DFT-r2SCAN gives Sb substituting for S (site 3 of 3) in W2Mo2S3Te5 in P3m1 (1 in 12) (remark: doubtful: the moment doesn't fit the electron count, so bands are partly filled on this k-mesh) a calculated occupied-unoccupied gap of 0.000 eV.
DFT (LDA) predicts that a nanosheet of ordered Sb$_{2}$Se$_{1.5}$Te$_{1.5}$ in Cm (2 layers) (remark: doubtful) has an ionisation energy of 5.28 eV.
TPSS predicts that TaSiTe in P4/nmm has an average DOS within approximately ±0.4 eV of the Fermi level of 0.433 states/eV per atom.
DFT-HSE06 predicts that the neutral V$_{\mathrm{Bi}}$ defect in BiBaBO$_{4}$ in C2/m (42-atom cell, from the pure elements) has an energy of formation of 5.52 eV.
DFT-r2SCAN gives the (001) surface of Ba4Bi2S in C2/m (8.4 Å film) a surface energy of 0.40 J/m^2.
HISS gives the (001) surface of LaAuS2 in Pmma (5.8 Å film) a calculated minimum direct energy gap of 2.137 eV.
BEEF-vdW gives the Se$_{\mathrm{V}}$ defect in VYO$_{4}$ in I4$_{1}$/amd (1 in 6) (remark: doubtful: it includes the strain energy of another functional's geometry) an energy of substitution of 7.82 eV.
r²SCAN+rVV10 predicts that the (11-20) surface of RbMgCrBr6 in P312 (6.6 Å film) has an EA of 5.65 eV.
DFT-PBEsol gives Ga$_{2}$MoNb$_{2}$ (101) in P4/mbm (7.8 Å film) a surface energy of 2.52 J/m^2.
DFT-PBEsol predicts that the neutral Ag$_{\mathrm{La}}$ defect in Al$_{4}$InAg$_{3}$La$_{2}$ in P$\bar{4}$m2 (30-atom cell, from the pure elements) has an energy of formation of 3.46 eV.
DFT-PBEsol gives a neutral Mo-on-Ta antisite (site 2 of 2) in ZrTa2MoS8 in Pmm2 (24-atom cell) an average DOS within approximately ±0.4 eV of the Fermi level of 0.410 states/eV per atom, a net spin magnetisation per cell of 0.000 μ_B and a highest spin magnetic moment among all atomic sites of 0.000 μ_B.
HSEsol gives the Au$_{\mathrm{Ni}}$ defect (site 2 of 2) in SnInNi$_{6}$ in P$\bar{6}$m2 (1 in 18) an average DOS within approximately ±0.4 eV of the Fermi level of 0.441 states/eV per atom.